DFT results

Compound & Space group & System & Functional & Remark & Theoretical band gap [eV] \\
\hline
BaMgS$_{2}$ & - & (001) slab, ≈9-Å-thick layer with the outermost Ba substituted by Sr, indices in the ordered crystal's lattice basis & DFT-HSE06 & - & 3.49 \\
rhombohedral AlB$_{3}$N$_{4}$ & R3m, No. 160 & (11$\bar{2}$0) facet, film thickness 5.4 Å & DFT-HSE06 & - & 4.46 \\
monoclinic Pd$_{3}$Au$_{4}$Cu & C2/m, No. 12 & (010) facet, film thickness 4.0 Å & HISS & - & 0.00 \\
monoclinic Cu$_{2}$HgIn$_{2}$S$_{5}$ & Cm, No. 8 & (010) facet, film thickness 7.9 Å & DFT-PBEsol & - & 0.61 \\
PdAuCuSn2 & P3m1 & (11-20) surface, 6.6 Å film & DFT-HSE06 & - & 0.00 \\
tetragonal Ti$_{2}$RuNiSb$_{2}$ & I$\bar{4}$2d, No. 122 & (110) facet, film thickness 10.6 Å & HISS & - & 0.82 \\
tetragonal CsFe$_{2}$Sb$_{2}$ & I4/mmm, No. 139 & - & HISS & - & 0.00 \\
tetragonal FeCo$_{4}$ & I4/m, No. 87 & (110) facet, film thickness 13.2 Å & DFT-HSE06 & - & 0.00 \\
Ru3Al2B2 & Cmmm & (100) surface, 6.0 Å film & DFT-HSE06 & - & 0.00 \\
Hf2CuZn6 & P-3m1 & - & DFT-r2SCAN & - & 0.00 \\
hexagonal Sr$_{2}$Zn$_{2}$GeSn & P$\bar{6}$m2, No. 187 & (11$\bar{2}$0) facet, film thickness 8.9 Å & DFT-HSE06 & - & 0.65 \\
TiNiGe half-Heusler & - & (110) facet, film thickness 9.9 Å & GW (G0W0 from r2SCAN) & doubtful & 0.42 \\